Simulation summary

Task: estimate the r2SCAN+rVV10 result for a surface Zr atom (bonded to 6 O, and to S of the adsorbate; 1.1 Å below the adsorbate-free surface's top heavy atom) beside intact adsorbed EtSH on pristine (-111) facet of m-ZrO<sub>2</sub> (adsorbed at a surface density of 0.75 × 10¹⁴ per cm²).
Answer: shortest bond length Zr-O 2.09 Å, longest bond length Zr-O 2.30 Å and bond length Zr-S (to the adsorbate) 2.82 Å